DFT results

Crystal & Space group & Case & Theory & Result \\
\hline
COSe & R3m & at 4 GPa & HSE06+BSE & binding energy of the lowest direct exciton 1.879 eV; energy of the lowest bright exciton 2.928 eV; refractive index at 589 nm with excitons 2.138 \\
CuCoTi4 & P4/mmm, tetragonal & - & r²SCAN & volume 14.8 Å³/atom \\
Hg2SO4 & P2/c, monoclinic & - & r2SCAN+D3(BJ) & electron effective mass 0.38 m_e \\
C34H24O2 & C2/c, monoclinic & - & r2SCAN+D3(BJ) & volume 9.4 Å³/atom \\